Computed values

| compound | symmetry | method | remark | result |
|---|---|---|---|---|
| Co$_{3}$Ge$_{2}$Zn | P6/mmm | LDA | - | average volume per atom 13.1 A^3/atom |
| Al3N2As | I-4m2 | LAK | doubtful: the gap is so narrow that the bands may be crossed or inverted | calculated minimum direct band gap 0.671 eV |